Simulation summary

Q: What does DFT (r2SCAN) give for a (001) slab of Ga7AlO12 [P-1, #2] (top layer O, then 2 Ga, O and O)?
A: The perpendicular relaxation of the outermost oxygen atoms away from the slab's central plane is 0.01 Å.

Task: estimate the r²SCAN+rVV10 result for the (010) surface of monoclinic CsSnCl3 [P21/c] (ending in SnCl over Cl, Cl and 2 Cs).
Answer: perpendicular relaxation of the outermost tin atoms away from the slab's central plane 0.20 Å and perpendicular relaxation of the outermost chlorine atoms away from the slab's central plane 0.14 Å

Q: What does DFT (r2SCAN) give for a (100) slab of Ga2S3 [Imm2, #44] (top layer Ga2S3, then Ga2S3)?
A: The perpendicular relaxation of the outermost gallium atoms away from the slab's central plane is -0.33 Å.

Q: What does DFT (r2SCAN) give for a (201) slab of Y3ScO6 [Ia-3, #206] (top layer Y, then YO2)?
A: The perpendicular relaxation of the outermost yttrium atoms away from the slab's central plane is -0.03 Å.

Q: What does DFT (r2SCAN) give for a (001) slab of Ag2AlF6 [P21/c, #14] (top layer Ag, then F)?
A: The perpendicular relaxation of the outermost silver atoms away from the slab's central plane is -0.33 Å.

Q: What does DFT (r2SCAN) give for a (110) slab of clinopyroxene ZnSiO3 (top layer O, then Zn)?
A: The perpendicular relaxation of the outermost oxygen atoms away from the slab's central plane is 0.05 Å.

Task: estimate the DFT (r2SCAN) result for the (101) surface of ZrAg2 [I4/mmm] (ending in half a plane of Zr over Ag).
Answer: perpendicular relaxation of the outermost zirconium atoms away from the slab's central plane -0.29 Å

Task: estimate the r²SCAN+rVV10 result for a (10-10) slab of wurtzite InSb (top layer InSb, then InSb).
Answer: perpendicular relaxation of the outermost indium atoms away from the slab's central plane -0.64 Å and perpendicular relaxation of the outermost antimony atoms away from the slab's central plane 0.32 Å

Q: What does r²SCAN+rVV10 give for a (010) slab of wurtz-stannite AgCd2GaSe4 (top layer Se, then Ag)?
A: The perpendicular relaxation of the outermost selenium atoms away from the slab's central plane is 0.30 Å.

Task: estimate the DFT (r2SCAN) result for a (101) slab of LaRh2P2 [P4/nmm, #129] (top layer a half-occupied layer of La, then RhP).
Answer: perpendicular relaxation of the outermost lanthanum atoms away from the slab's central plane -0.20 Å

Task: estimate the DFT (r2SCAN) result for a (010) slab of SrPt2S4 [P21/m, #11] (top layer a half-occupied layer of PtS2, then SrPtS2, PtS2 and SrPtS2).
Answer: perpendicular relaxation of the outermost platinum atoms away from the slab's central plane -0.43 Å

Q: What does r²SCAN+rVV10 give for a (010) slab of Ba8IrO2 [C2/m, #12] (top layer 2 Ba, then Ba4IrO2)?
A: The perpendicular relaxation of the outermost barium atoms away from the slab's central plane is 0.08 Å.